First-principles data

According to r²SCAN+rVV10 shifted to the HSE06 gap, KLiPaTe₃ (space group No. 63) has a long-wavelength limit of the optical refractive index n∞ of 2.38, a high-frequency relative permittivity of 5.65, a RI at 589 nm of 2.53, a birefringence Δn at long wavelengths of 0.184, a birefringence at 589 nm of 0.240 and a threshold energy for direct absorption of 1 per micrometer of 2.56 eV.